r2SCAN on r2SCAN+rVV10 geometries run on hydroxylated monoclinic HfO2(-111), with 2.3 terminal OH and 2.3 bridging OH per nm², Mo atom (in MoO2; bonded to 2 O, and to 3 O of the surface) of the adsorbed product of the step O-H* + O-MoO2Cl* → (O)2MoO2* + HCl (earlier: MoO2Cl2 binds at O-H and loses Cl as HCl), coverage 0.76 per nm² (remark: the product may have lower forms) finished: ground-state q_Bader(Mo) = 2.69 e, Bader charge on Mo in the core-hole state, including the charge of the hole = 2.42 e, Bader electrons gained by the adsorbate upon core-hole creation (overestimates the charge transfer) = 0.74